First-principles data

Q: What does r2SCAN+rVV10 with HSE06 band edges give for a bilayer with platinum diselenide on top of W$_{0.25}$Mo$_{0.75}$Se$_2$?
A: The barrier height for electrons going from W0.25Mo0.75Se2 to PtSe2 is -0.326 eV.

Task: estimate the r²SCAN result for Ruddlesden–Popper Sn$_2$Ba$_3$O$_7$.
Answer: W$_{adh}$ with Ag(111) (DFT, r²SCAN) 0.27 J/m2, specific interfacial energy in contact with silver (111) using the r2SCAN functional 1.17 J/m2 and r2SCAN wetting ratio with Ag(111) 0.15

Task: estimate the r2SCAN+rVV10 result for TiW(111) [Fd-3m] [bcc (111)] on top of SrAgP(0001) [P6$_3$/mmc].
Answer: shortest interatomic distance across the interface 2.50 Å and interface dipole potential -1.18 eV

Q: What does r2SCAN+rVV10 with HSE06 band edges give for Pd$_4$Se(001) [P-42$_1$c] on top of magnesium germanium arsenide (001) [I-42d] (remark: this method failed a lab check: a barrier's change between two metals on one substrate)?
A: The electron Schottky barrier is 0.883 eV and the hole Schottky barrier is 0.630 eV.